- calcium disilicide (CaSi2) (R-3m): r²SCAN + defect scattering theory (remark: not checked against measurements) ρ0 per at.% excess Ca (dilute limit, Si vacancy, Wyckoff position 6c, nearest neighbour Si at 2.38 Å) 264 μΩ-cm, residual resistivity per at.% excess Si in the dilute limit, with Ca vacancies as the compensating defect 59.5 μΩ-cm